## trigonal Ga4AlBN6 (space group P3m1)
PW91 results
calculated band gap: 2.55 eV

## cubic GeTe (space group Fm-3m)
HSE06 results
calculated band gap: 0.34 eV
lab value: GeTe (amorphous): optical gap = 0.7 eV (amorphous)

## trigonal ScIn3Al2N6 (space group P3m1)
mBJ results
calculated band gap: 1.75 eV

## hexagonal Co3Al (space group P-6m2)
LAK results
calculated band gap: 0.00 eV

## orthorhombic WMo2VSe8 (space group Pmm2)
PBE results
calculated band gap: 0.00 eV

## hexagonal Ta4Ru2C3N3 (space group P-62m), ε_biax = +1.5% in the (10-10) plane
PBEsol results
calculated band gap: 0.00 eV

## trigonal GeSi5C6 (space group P3m1), +3% [11-20] uniaxial strain, lateral dimensions fixed
GLLB-SC results
calculated band gap: 2.59 eV

## trigonal SnGeSi (space group P3m1)
LDA results
calculated band gap: 0.00 eV

## rhombohedral ordered Ba0.5Sr0.5O (space group R-3m), under +2.25% shear between [0001] and [11-20]
HSE06@PBE results
calculated band gap: 3.95 eV

## orthorhombic PdNi (space group Pmmn), AFM stacking of FM (010) layers
LDA results
calculated band gap: 0.00 eV

## rhombohedral Al2AsBi (space group R3m), constrained to the Al2AsSb lattice
RPBE results
calculated band gap: 0.00 eV

## rhombohedral lanthanum aluminium oxide (space group R-3c)
r2SCAN results
calculated band gap: 4.57 eV
lab value: band gap = 5.6 eV (perovskite)

## hexagonal Hf6BSnSi (space group P-6)
BLYP results
calculated band gap: 0.00 eV

## cubic potassium tin triiodide
GLLB-SC results
calculated band gap: 0.64 eV

## α2-Ti3Ga, -0.75% uniaxial strain parallel to [11-20]
HSEsol results
calculated band gap: 0.00 eV

## rhombohedral nitrate of soda (space group R32), under +4.5% shear between [1-100] and [0001]
GLLB-SC results
calculated band gap: 5.45 eV

## rhombohedral LaYAl2O6 (space group R32)
HSE06@PBE results
calculated band gap: 6.68 eV

## cubic burnt lime (space group Fm-3m), constrained to the SrO lattice
r2SCAN results
calculated band gap: 3.80 eV
lab value: unstrained CaO (rocksalt, Fm-3m): band gap = 6.9 eV

## HfW2TiO8 (space group Pmmm), -2.4% biaxial strain in the (010) plane, other dimensions held
PBE results
calculated band gap: 0.00 eV

## monoclinic ScBN2 (space group Cm), at p = 12 GPa
LDA results
calculated band gap: 0.18 eV

## trigonal Co2Ni6Si3Ge (space group P3m1), at p = 15 GPa
rSCAN results
calculated band gap: 0.00 eV

## rock-salt argentous fluoride (space group Fm-3m)
PW91+SOC results
calculated band gap: 0.00 eV
lab value: band gap = 2.8 eV

## tetragonal lead(II) titanate (space group P4mm), ε_biax = +3.6% in the (100) plane
PBEsol results
calculated band gap: 1.69 eV

## orthorhombic IrCu2Al3 (space group Fmm2)
r2SCAN results
calculated band gap: 0.00 eV